Computed values

According to ωB97X-D3(BJ), the gas-phase protolysis WO2Cl2 + CH3CH(CH3)OH → WO2(CH3CH(CH3)O)Cl + HCl has a W-O distance (new bond in the first product) of 1.85 Å, a W-O Mayer bond order (new bond in the first product) of 1.11, a Hirshfeld charge on the W in the first product of 0.82 e, a H-Cl distance (new bond in the second product) of 1.28 Å and a H-Cl Mayer bond order (new bond in the second product) of 0.99.